DFT results

We ran DFT (PBE) on TaVO5 (space group P21/m, #11) (-1% uniaxial strain parallel to [100]) (remark: doubtful) and found that its mean electron effective mass is 4.63 m_e.

We ran PBE+D3(BJ) on α-ZrNI and found that its mean electron effective mass is 0.41 m_e.

We ran DFT (PBE) on SrZrO3 (space group Pnma, #62) and found that its mean electron effective mass is 0.68 m_e.

We ran TPSS on ScNbO4 (space group P-4m2, #115) (keeping the YNbO4 lattice) (remark: doubtful) and found that its mean electron effective mass is 0.61 m_e.

When HfGe2SiO8 (space group Pm, #6) (keeping the HfTi2SiO8 lattice) is calculated with DFT (r2SCAN), the mean electron effective mass is 0.35 m_e.

When AlB2N3 (space group Cm, #8) (at p = 2 GPa) is calculated with rev-vdW-DF2, the mean electron effective mass is 0.89 m_e.

We ran vdW-DF-cx on Mg3Zn2Se5 (space group I4/mmm, #139) (at p = 20 GPa) and found that its mean electron effective mass is 0.29 m_e.

We ran DFT (LDA) on Li2Be2SiS (space group P4mm) (remark: doubtful) and found that its mean electron effective mass is 2.40 m_e.

When Ge2Sc2Te5 (space group P-3m1, #164) is calculated with rev-vdW-DF2, the mean electron effective mass is 0.46 m_e.

When LuTaO4 (space group P-4m2, #115) (at p = 4.5 GPa) is calculated with DFT (PBE), the mean electron effective mass is 0.65 m_e.

We ran DFT (PBEsol) on Li2ScBiS4 (space group C2/m) (remark: doubtful) and found that its mean electron effective mass is 0.93 m_e.

When Li4PbSe2I2 (space group P4/mmm) is calculated with WC, the mean electron effective mass is 0.27 m_e.

We ran DFT (LDA) on Mo2SeTe3 (space group P3m1, #156) (ε_biax = -0.75% in the (0001) plane) and found that its mean electron effective mass is 0.49 m_e.

When alpha-ZnAl2S4 (+1.6% uniaxial strain parallel to [110]) is calculated with DFT (PBE), the mean electron effective mass is 0.34 m_e.

We ran DFT (LDA) on Mg5SSe2Te2 (space group Imm2, #44) and found that its mean electron effective mass is 0.18 m_e.

We ran GLLB-SC on NaMgBO3 (space group C2/c, #15) and found that its mean electron effective mass is 0.52 m_e.